Simulation summary

Task: estimate the r²SCAN molecular dynamics result for the recoil ejection of WF from the surface of initially clean W(110) with 7.1 F atoms added per nm² (kick along the outward normal to the group WF as a whole with ligands that it shared with its neighbours, which has 10 W-W, 1 W-F and 1 F-W bonds to the surface and whose W lies 1.55 Å below the highest atom, 0.85 nm² cell at 0 K) (remark: not checked against measurements).
Answer: outward kinetic energy left to the WF once it has escaped (estimated after a recoil of 11.99 eV) 0.07 eV, outward kinetic energy left to the WF once it has escaped (estimated after a recoil of 12.9 eV) 0.99 eV and outward kinetic energy left to the WF once it has escaped (estimated after a recoil of 14 eV) 1.88 eV